HfTi2CN2 [Imm2, No. 44], Va(C)^{0}, 30 atoms per supercell by r2SCAN meta-GGA → mean outward shift of the defect site's first shell of neighbours 0.100 Å, largest shift of a host atom 0.139 Å
W2MoTe3SSe2, sheet by WC → hole mass (harmonic mean over directions) 0.523 m_e
Al2SeS [P3m1], sheet, 1 layer by DFT-LDA → ionization potential 6.2 eV
FeOCl-type ZrNBr, ultrathin sheet, 3-layer-thick film by PBE+D3(BJ) → ionization potential 6.4 eV
InGaNAs [R3m], (11-20) surface, 5.6 Å film by DFT (PBE) → ionization potential 4.7 eV
ordered AlP0.6As0.4 (100) [Imm2, No. 44], 7.9-Å-thick slab by PBE+D3(BJ) → calculated smallest direct gap 1.341 eV
ordered Sc0.5Al0.25In0.25N [Cmmm, No. 65] by PBEsol+SOC → calculated band gap 0.9 eV
Al3Ga3As4Sb2 [Cm] by SCAN (remark: doubtful: it includes the strain energy of another functional's geometry) → energy of mixing from Ga3As2Sb and Al3As2Sb in the Imm2 structure 3.240 meV/atom